Simulation summary

Task: estimate the AM05 result for Pt2NiZn [I4/mmm] (remark: doubtful: it includes the strain energy of another functional's geometry).
Answer: formation energy from the elements -0.31 eV/atom

Task: estimate the r2SCAN+SOC result for AgIn2SbTe2 [Cmc21] (remark: doubtful: it includes the strain energy of another functional's geometry).
Answer: formation energy from the elements -0.25 eV/atom